Calculations on trigonal TiHfCP (space group P3m1, no. 156) with DFT (LDA) (remark: doubtful: it includes the strain energy of another functional's geometry) yield a heat of formation of -0.90 eV per atom. With DFT-PBE, we obtain for tetragonal IrCuAl2 (space group P4/mmm, no. 123) a heat of formation of -0.57 eV per atom. Calculations on trigonal TaSiN2 (space group P3m1, no. 156) with DFT (LDA) (remark: doubtful: it includes the strain energy of another functional's geometry) yield a heat of formation of -1.07 eV per atom. With DFT-PBEsol, we obtain for RbS2 (space group I4/mmm) a heat of formation of -0.54 eV per atom.